compound & symmetry & functional & compression modulus [GPa] \\
\hline
YAsTe & #62 & r²SCAN & 68 \\
Fe$_{6}$Ga & #166 & r2SCAN+rVV10 & 179 \\
TmTl7 & Fm-3m & r²SCAN & 43 \\
Hf2CoCuGe2 & P21/m & r²SCAN & 156 \\
CaZn(AsO4)(OH) & P212121 & r²SCAN & 96 \\
K$_{2}$Cu$_{5}$Te$_{5}$ & #63 & r2SCAN+rVV10 & 31 \\
CaScTl & #194 & r²SCAN & 49 \\
Y$_{2}$Cr$_{3}$O$_{12}$ & #70 & r2SCAN+U & 75 \\
Cu$_{2}$ZnSiTeSe$_{3}$ & #8 & r2SCAN+rVV10 & 70 \\
ThAl$_{4}$Si$_{2}$ & #65 & r²SCAN & 101 \\
ScCoGa3 & Pnma & r²SCAN & 107 \\
Sc$_{2}$TaCo$_{3}$ & #65 & r2SCAN+rVV10 & 140 \\
Gd$_{3}$CuO$_{6}$ & #148 & r2SCAN+U & 133 \\
V2Cr2C3 & Cmcm & r²SCAN & 236 \\
RbO3 & P21/c & r²SCAN & 19 \\
CdGe$_{2}$I$_{6}$ & #162 & r2SCAN+rVV10 & 18 \\